DFT results

Compound	Symmetry	Case	Functional	Remark	Lowest principal component of the activation elastic dipole tensor, transition state minus the orientation average of the ground state (positive if the crystal expands) [eV]	ΔP2 (ΔP1 ≤ ΔP2 ≤ ΔP3), principal values of the saddle-point elastic dipole minus the orientation-averaged ground-state dipole, positive = expansive [eV]	Highest principal value of the activation elastic dipole tensor (saddle point minus orientation-averaged ground state, positive for expansion) [eV]
InP	-	Al_i migration, path: the lowest for long-range travel, charge +1	DFT-r2SCAN	a rival form or path lies close; this method missed its lab check	-5.4	-5.4	4.5
ZrSiO4	I41/amd	Mn migration by the interstitial mechanism, path: the lowest for long-range travel along one line, charge 0	DFT-r2SCAN	the supercell may bias an open shell's anisotropy; an unconfirmed saddle; not checked against measurements	-4.6	0.3	1.4
ferroelectric orthorhombic HfO2	-	Co_i migration, path: the lowest for long-range travel along one line, charge 0	DFT-HSE06	the supercell may bias an open shell's anisotropy; a loosely converged saddle; not checked against measurements	-0.3	6.4	15.9
alpha-quartz GeO2	-	S_i migration, path: the lowest for long-range travel, charge +2	DFT-HSE06	a rival form or path lies close; not checked against measurements	-6.6	-3.2	2.9
monoclinic ZrO2	P21/c	F migration by the vacancy mechanism, path: the lowest for long-range travel within one plane, on O's site, paired with a vacancy of O, charge +1	DFT-HSE06	a rival form or path lies close; not checked against measurements	-7.3	-0.5	5.6
c-BAs	-	Ca_i migration, path: the lowest for long-range travel, charge +2	DFT-HSE06	not checked against measurements	-16.9	12.5	12.5
Nb	-	Mg–vacancy pair moving on the Nb sublattice, path: the lowest for long-range travel	DFT-PBEsol	a rival form or path lies close; this method missed its lab check	-4.4	1.6	1.8
3C-SiC	F-43m, cubic	Mn_i migration, path: the lowest for long-range travel, charge +1	DFT-PBEsol	a change of spin could lower the barrier; not checked against measurements	-2.9	8.8	24.8
GaAs	-	Fe–vacancy pair moving on the Ga sublattice, path: the lowest for long-range travel, charge -3	DFT-r2SCAN	this method missed its lab check	-2.8	-2.4	4.7
sinoite (Si2N2O)	-	Zr_i migration, path: the lowest for long-range travel along one line, charge +2	DFT-PBEsol	the supercell may bias an open shell's anisotropy; not checked against measurements	-1.9	3.1	7.5
rutile SnO2	P42/mnm	Pd migration by the interstitial mechanism, path: the lowest for long-range travel along one line, charge +2	DFT-PBEsol	not checked against measurements	-2.7	0.0	0.0
Ni	-	Mn–vacancy pair moving on the Ni sublattice, path: the lowest for long-range travel	RPBE	a rival form or path lies close; this method missed its lab check	-1.2	0.1	7.4
theta-Al2O3	C2/m, monoclinic	Si_i migration, path: the lowest for long-range travel along one line, charge 0	DFT-HSE06	not checked against measurements	-5.4	-1.5	3.4
alpha-CaF2	-	Ni–vacancy pair moving on the Ca sublattice, path: the lowest for long-range travel, charge -2	DFT-r2SCAN	a rival form or path lies close; the supercell may bias an open shell's anisotropy; not checked against measurements	-3.2	7.3	13.8
MgO	-	Fe_i migration, path: the lowest for long-range travel, charge 0	DFT-HSE06	a rival form or path lies close; the supercell may bias an open shell's anisotropy; not checked against measurements	-6.1	-1.4	4.1
GaP	-	Mo_i migration, path: the lowest for long-range travel, charge 0	DFT-HSE06	a change of spin could lower the barrier; not checked against measurements	3.8	12.0	13.0
rock salt ZrN	-	In–vacancy pair moving on the Zr sublattice, path: the lowest for long-range travel	DFT-r2SCAN	a rival form or path lies close; not checked against measurements	5.1	8.5	25.6
B1 TaC	-	N_i migration, path: the lowest for long-range travel	DFT-PBEsol	not checked against measurements	-6.6	-0.3	-0.3
bixbyite In2O3	-	Cr_i migration, path: the lowest for long-range travel, charge +3	DFT-HSE06	depends on the cell's size; a rival form or path lies close; the supercell may bias an open shell's anisotropy; not checked against measurements	-9.8	11.8	15.8
cubic BN	-	Pd_i migration, path: the lowest for long-range travel, charge 0	DFT-r2SCAN	not checked against measurements	-7.6	-1.6	4.1